Compound, System, Functional, Remark, BDE at 0 K [eV]
gas-phase dissociation AlH(SiMe3) → Al(SiMe3) + H, -, PBE0-D3(BJ)//ωB97X-D3(BJ), not checked against measurements, 2.36
PH → P + H (gas phase), -, CCSD(T)//ωB97X-D3(BJ), not checked against measurements, 2.99
SO(OH) + O channel of gas-phase SO2(OH) dissociation, -, r²SCAN-D4//ωB97X-D3(BJ), not checked against measurements, 4.02
the gas-phase dissociation WI6 → WI5 + I, -, ωB97M-V//ωB97X-D3(BJ), not checked against measurements; far from the other functionals; the neutral has a lower form, 0.19
MoFCl + Cl channel of gas-phase MoFCl2 dissociation, -, PBE0-D3(BJ)//ωB97X-D3(BJ), not checked against measurements, 4.05
GeH3 + NCO dissociation channel of the isolated GeH3(NCO) molecule, -, PBE0-D3(BJ)//ωB97X-D3(BJ), not checked against measurements, 4.11
TiCl2(OH) + Cl channel of gas-phase TiCl3(OH) dissociation, -, r²SCAN-D4//ωB97X-D3(BJ), not checked against measurements, 4.23
gas-phase dissociation InMeCl2 → InMeCl + Cl, -, B2GP-PLYP-D3(BJ)//ωB97X-D3(BJ), not checked against measurements, 3.88
C2F5 + Br channel of gas-phase C2F5Br dissociation, parent molecule: bromopentafluoroethane, r²SCAN-D4//ωB97X-D3(BJ), not checked against measurements, 2.83
the gas-phase dissociation CH2Br → CHBr + H, -, CCSD(T)//ωB97X-D3(BJ), not checked against measurements; a ground state's spin is unsure; spin-contaminated, 4.35
Ru(CO) + F channel of gas-phase RuF(CO) dissociation, -, PBE0-D3(BJ)//ωB97X-D3(BJ), not checked against measurements, 4.26
gas-phase dissociation AlMe(Me-amd) → Al(Me-amd) + CH3, "Me-amd: N,N'-dimethylacetamidinato", ωB97M-V//ωB97X-D3(BJ), not checked against measurements, 1.91
gas-phase dissociation SiCl2(OMe) → SiCl2 + OCH3, -, ωB97M-V//ωB97X-D3(BJ), not checked against measurements, 2.84
gas-phase dissociation SiMe2(SiH3) → SiMe2 + SiH3, -, CCSD(T)//ωB97X-D3(BJ), not checked against measurements, 2.24
the gas-phase dissociation MoMeF → MoF + CH3, -, B2GP-PLYP-D3(BJ)//ωB97X-D3(BJ), not checked against measurements, 2.44
ScF + O channel of gas-phase ScOF dissociation, -, ωB97M-V//ωB97X-D3(BJ), not checked against measurements; spin-contaminated, 6.57